Computed values

At the HSE06 level, the point defect Co_Cr (4-fold site) in Cr2Ca2O5 (Cm) (sublattice concentration 1/8) (remark: not the ground state) shows a substitutional energy of 0.70 eV.
At the r2SCAN level, Al3Au2IrHf3 (P-62m) shows a ΔE_f of -0.81 eV atom⁻¹.